At the DLPNO-CCSD(T)/CBS//B3LYP-D4 plus ωB97M-V/SMD solvation level, the conversion of H2O and GeH(OH)2(SiH3) to GeH(OH)3 and SiH4 in an aqueous medium (undissociated molecules at 1 mol/L in pure water, no explicit solvent) (remark: checked against only a few measurements) shows a Gibbs energy of reaction at 25 °C of -36.7 kJ/mol.
According to ωB97M-V/SMD//B3LYP-D4, the aqueous reaction HCl + Si(NH2)3(N(SiH3)2) → SiCl(NH2)3 + SiH3(NHSiH3) (undissociated molecules at 1 mol/L in pure water, no explicit solvent) (remark: checked against only a few measurements) has a Gibbs energy of reaction at 25 °C of -44.9 kJ/mol and an electronic energy of reaction of -30.4 kJ/mol.
At the PBE0-D3(BJ)/SMD//B3LYP-D4 level, the conversion of HF and InCl2(NH2)(H2O) to NH3 and InFCl2(H2O) in an aqueous medium (undissociated molecules at 1 mol/L in pure water, no explicit solvent) (remark: checked against only a few measurements; the continuum hydrates HF too weakly) shows a Gibbs energy of reaction at 25 °C of 12.6 kJ/mol.
At the DLPNO-CCSD(T)/CBS//B3LYP-D4 plus ωB97M-V/SMD solvation level, the conversion of H2O2 and Si(OH)(SiH3)2(SnH3) to H2O and Si(OH)(SiH3)(SnH3)(OSiH3) in an aqueous medium (undissociated molecules at 1 mol/L in pure water, no explicit solvent) (remark: checked against only a few measurements) shows a Gibbs energy of reaction at 25 °C of -522.5 kJ/mol.
According to PBE0-D3(BJ)/SMD//B3LYP-D4, the aqueous reaction H3PO4 + H4O7Si4 (SMILES O[Si]12O[SiH]3O[SiH](O[SiH](O3)O1)O2) → H2O + H5O10PSi4 (SMILES O=P(O)(O)O[Si]12O[SiH]3O[SiH](O[SiH](O3)O1)O2) (undissociated molecules at 1 mol/L in pure water, no explicit solvent) (remark: checked against only a few measurements) has a Gibbs energy of reaction at 25 °C of 16.6 kJ/mol.
At the LC-ωPBE-D3(BJ)/SMD//B3LYP-D4 level, the conversion of H2O and Si(OH)3(NHSiH3) to SiH3(NH2) and Si(OH)4 in an aqueous medium (undissociated molecules at 1 mol/L in pure water, no explicit solvent) (remark: checked against only a few measurements) shows a Gibbs energy of reaction at 25 °C of -33.6 kJ/mol.
At the ωB97M-V/C-PCM//B3LYP-D4 level, CH3COOH + Si(OH)3(OSi(OH)3) → Si(OH)3(OC(O)(CH3)) + Si(OH)4 (aqueous phase) (undissociated molecules at 1 mol/L in pure water, no explicit solvent) (remark: checked against only a few measurements) shows a Gibbs energy of reaction at 25 °C of 24.3 kJ/mol.
According to ωB97M-V/C-PCM//B3LYP-D4, the reaction of H3PO4 with Si(OH)3(OP(O)(OH)2) in aqueous solution to form P(O)(OH)2(OP(O)(OH)2) and Si(OH)4 (undissociated molecules at 1 mol/L in pure water, no explicit solvent) (remark: checked against only a few measurements) has a Gibbs energy of reaction at 25 °C of 19.7 kJ/mol.
At the ωB97M-V/SMD//B3LYP-D4 level, the conversion of H2O and SiH(GeH3)3 to SiH(OH)(GeH3)2 and GeH4 in an aqueous medium (undissociated molecules at 1 mol/L in pure water, no explicit solvent) (remark: checked against only a few measurements) shows a Gibbs energy of reaction at 25 °C of -49.6 kJ/mol and an electronic energy of reaction of -30.7 kJ/mol.
At the LC-ωPBE-D3(BJ)/SMD//B3LYP-D4 level, the aqueous reaction H3PO4 + Ga(OH)2(OGa(OH)2(H2O))(H2O) → P(O)(OH)2(OGa(OH)2(H2O)) + Ga(OH)3(H2O) (undissociated molecules at 1 mol/L in pure water, no explicit solvent) (remark: checked against only a few measurements) shows a Gibbs energy of reaction at 25 °C of 2.6 kJ/mol.
At the DLPNO-CCSD(T)/CBS//B3LYP-D4 plus ωB97M-V/SMD solvation level, the reaction Si(NH2)3(NHSiH3) + H2SO4 → SiH3(NH2) + Si(NH2)3(OS(O)2(OH)) in water (undissociated molecules at 1 mol/L in pure water, no explicit solvent) (remark: checked against only a few measurements) shows a Gibbs energy of reaction at 25 °C of -116.5 kJ/mol.
According to PBE0-D3(BJ)/SMD//B3LYP-D4, the conversion of H2O2 + Ge(OH)3(OGe(OH)3) to Ge(OH)3(OOH) + Ge(OH)4 in water (undissociated molecules at 1 mol/L in pure water, no explicit solvent) (remark: checked against only a few measurements) has a Gibbs energy of reaction at 25 °C of 15.0 kJ/mol.
According to ωB97M-V/C-PCM//B3LYP-D4, the conversion of H2O and SiH2(SiH3)2 to SiH2(OH)(SiH3) and SiH4 in an aqueous medium (undissociated molecules at 1 mol/L in pure water, no explicit solvent) (remark: checked against only a few measurements) has a Gibbs energy of reaction at 25 °C of -77.0 kJ/mol.
At the r2SCAN-D4/SMD//B3LYP-D4 level, the conversion of NH3 and Si(OH)3(OSiF3) to SiF3(NH2) and Si(OH)4 in an aqueous medium (undissociated molecules at 1 mol/L in pure water, no explicit solvent) (remark: checked against only a few measurements) shows a Gibbs energy of reaction at 25 °C of 33.7 kJ/mol.
At the PBE0-D3(BJ)/SMD//B3LYP-D4 level, the aqueous reaction HOOCCOOH + Hf(OH)3(OHf(OH)3) → Hf(OH)3(OC(O)(C(O)(OH))) + Hf(OH)4 (undissociated molecules at 1 mol/L in pure water, no explicit solvent) (remark: checked against only a few measurements) shows a Gibbs energy of reaction at 25 °C of -3.9 kJ/mol.
According to ωB97M-V/SMD//B3LYP-D4, the conversion of H2O and GeH(OH)(SiH3)2 to H2 and Ge(OH)2(SiH3)2 in an aqueous medium (undissociated molecules at 1 mol/L in pure water, no explicit solvent) (remark: checked against only a few measurements) has a Gibbs energy of reaction at 25 °C of -15.3 kJ/mol and an electronic energy of reaction of -2.1 kJ/mol.
At the LC-ωPBE-D3(BJ)/SMD//B3LYP-D4 level, the conversion of H2O2 and Si(GeH3)2(OSiH3)2 to H2O and Si(GeH3)(OGeH3)(OSiH3)2 in an aqueous medium (undissociated molecules at 1 mol/L in pure water, no explicit solvent) (remark: checked against only a few measurements) shows a Gibbs energy of reaction at 25 °C of -466.8 kJ/mol.
At the LC-ωPBE-D3(BJ)/SMD//B3LYP-D4 level, the aqueous reaction HCl + Sn(OH)3(OGa(OH)2(H2O)) → Ga(OH)3(H2O) + SnCl(OH)3 (undissociated molecules at 1 mol/L in pure water, no explicit solvent) (remark: checked against only a few measurements) shows a Gibbs energy of reaction at 25 °C of -52.5 kJ/mol.
According to ωB97M-V/C-PCM//B3LYP-D4, the aqueous reaction H3PO4 + H8O12Si4 (SMILES O[Si]1(O)O[Si](O)(O)O[Si](O)(O)O[Si](O)(O)O1) → Si(OH)2(OP(O)(OH)2)(OSi(OH)2(OSi(OH)2(OSi(OH)3))) (undissociated molecules at 1 mol/L in pure water, no explicit solvent) (remark: checked against only a few measurements) has a Gibbs energy of reaction at 25 °C of -2.1 kJ/mol.
At the LC-ωPBE-D3(BJ)/SMD//B3LYP-D4 level, the conversion of H2O and SiH2Br(SiH3) to HBr and SiH2(OH)(SiH3) in an aqueous medium (undissociated molecules at 1 mol/L in pure water, no explicit solvent) (remark: checked against only a few measurements) shows a Gibbs energy of reaction at 25 °C of 14.2 kJ/mol.
According to ωB97M-V/C-PCM//B3LYP-D4, the conversion of H2O and Ge(SiH3)3(SiH2OH) to SiH2(OH)2 and GeH(SiH3)3 in an aqueous medium (undissociated molecules at 1 mol/L in pure water, no explicit solvent) (remark: checked against only a few measurements) has a Gibbs energy of reaction at 25 °C of -93.9 kJ/mol.
According to r2SCAN-D4/SMD//B3LYP-D4, the conversion of H2O + Sn(OH)3(OSnF(OH)2) to SnF(OH)3 + Sn(OH)4 in water (undissociated molecules at 1 mol/L in pure water, no explicit solvent) (remark: checked against only a few measurements) has a Gibbs energy of reaction at 25 °C of -6.5 kJ/mol.
According to r2SCAN-D4/SMD//B3LYP-D4, the aqueous reaction H2O + H10OSi5 (SMILES O[SiH]1[SiH2][SiH2][SiH2][SiH2]1) → SiH(OH)2(SiH2SiH2SiH2SiH3) (undissociated molecules at 1 mol/L in pure water, no explicit solvent) (remark: checked against only a few measurements) has a Gibbs energy of reaction at 25 °C of -83.0 kJ/mol.
At the LC-ωPBE-D3(BJ)/SMD//B3LYP-D4 level, the aqueous reaction CH3C(O)OOH + GeH2F(GeH3) → CH3COOH + GeH2F(OGeH3) (undissociated molecules at 1 mol/L in pure water, no explicit solvent) (remark: checked against only a few measurements) shows a Gibbs energy of reaction at 25 °C of -369.9 kJ/mol.